First-principles data

Crystal, Symmetry, Method, Mean Bader effective charge Q_B of Rb [e], Mean Bader effective charge Q_B of Rh [e], Mean Bader effective charge Q_B of Se [e]
Rb2Rh3Se4, "Fmmm, no. 69", r2SCAN+rVV10, 0.80, 0.12, -0.49